Computed values

According to RPBE//rev-vdW-DF2, the dissociation of adsorbed SiHBr2 into adsorbed SiBr2 and H on Mo(111) (remark: not checked against measurements) has a ΔE of reaction with adsorbates at infinite separation of -0.34 eV.

At the rev-vdW-DF2 level, the reaction of adsorbed cyclo[C(CCH)CHCH(O)CHCH] with adsorbed O to adsorbed cyclo[C(CC)CHCH(O)CHCH] and OH on Ru(10-11) (remark: not checked against measurements) shows a ΔE of reaction with adsorbates at infinite separation of 0.49 eV.

At the optB88-vdW//rev-vdW-DF2 level, the decomposition of chemisorbed or physisorbed CH2NH to surface-bound CHNH and H on N/Ti-terminated TiN(100) (remark: not checked against measurements) shows a ΔE of reaction with adsorbates at infinite separation of 0.62 eV.

According to HSE06-D3(BJ)//r2SCAN+rVV10, the reaction MoF6 → MoF5* + F* at a full inhibitor layer of acetic acid (bound by AcOH + OH* → C2H3O2* + H2O; 3.4 per nm²) on amorphous SiO2 with 4.1 OH per nm² (1.45 nm² cell) (remark: not checked against measurements; one patch of a glass that a learned potential made; the slab has a lower form) has an energy change of reaction from isolated reactants to adsorbed products of -0.12 eV.

According to optB88-vdW//rev-vdW-DF2, the reaction CH3C(CH)O* → CH3C(C)O* + H* on Rh(111) (remark: not checked against measurements) has a ΔE of reaction with adsorbates at infinite separation of 0.10 eV.

According to r2SCAN+rVV10//rev-vdW-DF2, the dissociation of adsorbed CHCH2CH2C into adsorbed CCH2CH2C and H on Ir(111) (remark: not checked against measurements) has a ΔE of reaction with adsorbates at infinite separation of -0.70 eV.

According to optB88-vdW//rev-vdW-DF2, the reaction CH3C(CH2)CH2* → tmm* + H* on Al-terminated θ-CuAl2(001) (tmm: trimethylenemethane) (remark: not checked against measurements) has a ΔE of reaction with adsorbates at infinite separation of -0.24 eV.